Calculated properties

ThK2I6 in P-31m, no. 162 by r²SCAN+rVV10 -> avg. Bader vol. (K) 22.7 Å³, avg. Bader vol. (Th) 23.0 Å³, avg. Bader vol. (I) 57.1 Å³
Al2Fe21B6 in Fm-3m, no. 225 by r2SCAN meta-GGA -> avg. Bader vol. (Fe) 11.2 Å³, avg. Bader vol. (Al) 8.2 Å³, avg. Bader vol. (B) 8.7 Å³
Ba2GeAsP in P21/m, no. 11 by r²SCAN+rVV10 -> avg. Bader vol. (Ba) 28.9 Å³, avg. Bader vol. (Ge) 22.7 Å³, avg. Bader vol. (As) 40.3 Å³, avg. Bader vol. (P) 32.1 Å³
C22H32CuF2N4O6 in P-1, no. 2 by r²SCAN+rVV10 -> avg. Bader vol. (N) 11.1 Å³, avg. Bader vol. (H) 5.2 Å³, avg. Bader vol. (Cu) 10.1 Å³, avg. Bader vol. (C) 9.0 Å³, avg. Bader vol. (O) 15.9 Å³, avg. Bader vol. (F) 16.6 Å³
C16H14Cl2N2O2 in P21/c, no. 14 by r²SCAN+rVV10 -> avg. Bader vol. (C) 9.6 Å³, avg. Bader vol. (H) 5.8 Å³, avg. Bader vol. (O) 17.0 Å³, avg. Bader vol. (N) 13.6 Å³, avg. Bader vol. (Cl) 29.1 Å³
Pd5BaAs2 in Immm, no. 71 by r2SCAN meta-GGA -> avg. Bader vol. (Ba) 24.4 Å³, avg. Bader vol. (Pd) 18.6 Å³, avg. Bader vol. (As) 16.9 Å³
C4H18CaCl2O8 in C2/c by r²SCAN+rVV10 -> avg. Bader vol. (Ca) 11.5 Å³, avg. Bader vol. (H) 3.5 Å³, avg. Bader vol. (C) 6.8 Å³, avg. Bader vol. (O) 16.4 Å³, avg. Bader vol. (Cl) 32.0 Å³
RbVO2(SO4)·3H2O in P21, no. 4 by r2SCAN meta-GGA -> avg. Bader vol. (Rb) 25.1 Å³, avg. Bader vol. (V) 6.7 Å³, avg. Bader vol. (H) 1.9 Å³, avg. Bader vol. (S) 3.5 Å³, avg. Bader vol. (O) 16.3 Å³
CoMgSc3 in P21/m, no. 11 by r2SCAN meta-GGA -> avg. Bader vol. (Sc) 17.4 Å³, avg. Bader vol. (Mg) 31.0 Å³, avg. Bader vol. (Co) 24.7 Å³
GaVNi2 in I4/mmm, no. 139 by r2SCAN meta-GGA -> avg. Bader vol. (Ni) 12.7 Å³, avg. Bader vol. (V) 9.8 Å³, avg. Bader vol. (Ga) 12.6 Å³
Sn2In3IrLa3 in P-62m, no. 189 by r2SCAN meta-GGA -> avg. Bader vol. (La) 24.2 Å³, avg. Bader vol. (Ir) 27.3 Å³, avg. Bader vol. (In) 24.2 Å³, avg. Bader vol. (Sn) 34.3 Å³
Ru2Ga2Cu3CaO12 in C2/m, no. 12 by r²SCAN+U -> avg. Bader vol. (Ca) 10.9 Å³, avg. Bader vol. (Cu) 9.4 Å³, avg. Bader vol. (Ga) 6.9 Å³, avg. Bader vol. (Ru) 9.6 Å³, avg. Bader vol. (O) 10.7 Å³
Zn2CuMg8 in C2/m, no. 12 by r2SCAN meta-GGA -> avg. Bader vol. (Mg) 8.8 Å³, avg. Bader vol. (Cu) 48.6 Å³, avg. Bader vol. (Zn) 47.4 Å³
Zn3Au4MgCa2 in P-4m2, no. 115 by r2SCAN meta-GGA -> avg. Bader vol. (Ca) 14.7 Å³, avg. Bader vol. (Mg) 6.8 Å³, avg. Bader vol. (Au) 29.9 Å³, avg. Bader vol. (Zn) 16.5 Å³
In5NiSc3 in P-62m, no. 189 by r2SCAN meta-GGA -> avg. Bader vol. (Sc) 13.2 Å³, avg. Bader vol. (Ni) 18.4 Å³, avg. Bader vol. (In) 26.5 Å³
InCs2SbI6 in R-3, no. 148 by r²SCAN+rVV10 -> avg. Bader vol. (Cs) 45.2 Å³, avg. Bader vol. (In) 24.6 Å³, avg. Bader vol. (Sb) 23.6 Å³, avg. Bader vol. (I) 53.1 Å³
In2BaSi2 in Cmcm, no. 63 by r2SCAN meta-GGA -> avg. Bader vol. (Ba) 29.3 Å³, avg. Bader vol. (In) 28.1 Å³, avg. Bader vol. (Si) 25.6 Å³
RhNiCo6 in P-6m2, no. 187 by r2SCAN meta-GGA -> avg. Bader vol. (Co) 10.5 Å³, avg. Bader vol. (Ni) 11.3 Å³, avg. Bader vol. (Rh) 14.7 Å³
CuPdZrHf in Amm2, no. 38 by r2SCAN meta-GGA -> avg. Bader vol. (Hf) 15.3 Å³, avg. Bader vol. (Zr) 15.3 Å³, avg. Bader vol. (Pd) 22.7 Å³, avg. Bader vol. (Cu) 18.9 Å³
TlPtLa in P-62m, no. 189 by r2SCAN meta-GGA -> avg. Bader vol. (La) 21.9 Å³, avg. Bader vol. (Pt) 26.8 Å³, avg. Bader vol. (Tl) 25.0 Å³
V3CSe3 in P21/m, no. 11 by r2SCAN meta-GGA -> avg. Bader vol. (V) 9.3 Å³, avg. Bader vol. (C) 12.0 Å³, avg. Bader vol. (Se) 25.3 Å³
Rh3Fe2Mn in P4/mmm, no. 123 by r2SCAN meta-GGA -> avg. Bader vol. (Mn) 10.8 Å³, avg. Bader vol. (Fe) 10.3 Å³, avg. Bader vol. (Rh) 17.0 Å³
Au3RuNb10Ta2 in Pmmm, no. 47 by r2SCAN meta-GGA -> avg. Bader vol. (Ta) 16.6 Å³, avg. Bader vol. (Nb) 15.8 Å³, avg. Bader vol. (Ru) 21.2 Å³, avg. Bader vol. (Au) 22.8 Å³
Ca2Zn4GeSi3 in P-4m2 by r2SCAN meta-GGA -> avg. Bader vol. (Ca) 14.0 Å³, avg. Bader vol. (Zn) 16.1 Å³, avg. Bader vol. (Ge) 21.6 Å³, avg. Bader vol. (Si) 22.8 Å³
Hf2Ru3Ga in P4/mmm by r2SCAN meta-GGA -> avg. Bader vol. (Hf) 12.4 Å³, avg. Bader vol. (Ru) 19.1 Å³, avg. Bader vol. (Ga) 12.3 Å³
RuWTa14 in Cmmm, no. 65 by r2SCAN meta-GGA -> avg. Bader vol. (Ta) 17.2 Å³, avg. Bader vol. (W) 19.8 Å³, avg. Bader vol. (Ru) 20.0 Å³
Cr9Ti4 in R-3m, no. 166 by r2SCAN meta-GGA -> avg. Bader vol. (Ti) 10.6 Å³, avg. Bader vol. (Cr) 14.4 Å³
HfGa2BaCl8 in P2/m, no. 10 by r²SCAN+rVV10 -> avg. Bader vol. (Ba) 27.8 Å³, avg. Bader vol. (Ga) 24.3 Å³, avg. Bader vol. (Hf) 11.5 Å³, avg. Bader vol. (Cl) 31.5 Å³
Mg5Sc3 in Im-3m, no. 229 by r2SCAN meta-GGA -> avg. Bader vol. (Sc) 19.1 Å³, avg. Bader vol. (Mg) 25.5 Å³
C16H28CuN4O14 in P-1, no. 2 by r²SCAN+rVV10 -> avg. Bader vol. (N) 12.6 Å³, avg. Bader vol. (H) 3.3 Å³, avg. Bader vol. (Cu) 9.9 Å³, avg. Bader vol. (C) 7.9 Å³, avg. Bader vol. (O) 17.6 Å³
In3TiZr12 in P4/mmm, no. 123 by r2SCAN meta-GGA -> avg. Bader vol. (Zr) 21.0 Å³, avg. Bader vol. (Ti) 17.8 Å³, avg. Bader vol. (In) 28.8 Å³
Sn7Cu2Sr3 in Cmmm, no. 65 by r2SCAN meta-GGA -> avg. Bader vol. (Sr) 20.0 Å³, avg. Bader vol. (Cu) 18.5 Å³, avg. Bader vol. (Sn) 31.7 Å³